We ran HSE06 on r2SCAN geometries on SiGe (space group F-43m) doped with Mn to 1.5×10²¹ cm⁻³ (6.25% substitution of Si) (ordered alloy, neutral dopants in a periodic supercell, undoped r2SCAN lattice parameters, without SOC) (remark: not checked against measurements; its carriers are neither clearly free nor bound) and found that its energy separation of the L valley from the lowest conduction band minimum in the undoped crystal is 0.426 eV. When ZnTe (F-43m) at a substitutional Al doping level of 5.6×10²⁰ cm⁻³ (Zn-site dopant fraction x = 3.12%) (periodic dopant array, charge state q = 0, cell fixed to the undoped r2SCAN+rVV10 lattice, no SOC) is calculated with TASK on r2SCAN geometries (remark: not checked against measurements), the energy separation of the L valley from the lowest conduction band minimum in the undoped crystal is 0.259 eV and the doping-induced shift of the L valley relative to the conduction band edge is -0.011 eV. We ran DFT (r2SCAN) on SiGe (F-43m) with Mn on 1.56% of the Si sites (3.7×10²⁰ cm⁻³) (ordered alloy, periodic array of neutral dopants, at the undoped r2SCAN lattice, no spin-orbit coupling) (remark: not checked against measurements; its carriers are neither clearly free nor bound) and found that its energy separation of the L valley from the lowest conduction band minimum in the undoped crystal is 0.421 eV and its doping-induced shift of the L valley relative to the conduction band edge is 0.001 eV. We ran HSE06 on r2SCAN geometries on GaP (F-43m) at a substitutional B doping level of 7.7×10²⁰ cm⁻³ (Ga-site dopant fraction x = 3.12%) (periodically repeated neutral dopants, lattice constants fixed at the undoped r2SCAN values, no SOC) (remark: not checked against measurements) and found that its energy separation of the L valley from the lowest conduction band minimum in the undoped crystal is 0.240 eV, its doping-induced shift of the L valley relative to the conduction band edge is -0.033 eV, its Γ-valley energy relative to the conduction band minimum in the undoped host is 0.508 eV and its doping shift ΔE_Γ − ΔE_c of the CB valley at Γ relative to the band edge is 0.020 eV. When GaAs (F-43m) at a substitutional B doping level of 3.4×10²⁰ cm⁻³ (Ga-site dopant fraction x = 1.56%) (periodically repeated neutral dopants, lattice constants fixed at the undoped r2SCAN values, no SOC) is calculated with LAK on r2SCAN geometries (remark: not checked against measurements), the energy separation of the L valley from the lowest conduction band minimum in the undoped crystal is 0.271 eV and the doping-induced shift of the L valley relative to the conduction band edge is 0.039 eV. When SiGe (F-43m) at a substitutional Tl doping level of 3.7×10²⁰ cm⁻³ (Si-site dopant fraction x = 1.56%) (ordered alloy, neutral dopants in a periodic supercell, undoped r2SCAN lattice parameters, without SOC) is calculated with DFT (r2SCAN) (remark: not checked against measurements), the energy separation of the L valley from the lowest conduction band minimum in the undoped crystal is 0.421 eV and the doping-induced shift of the L valley relative to the conduction band edge is -0.006 eV.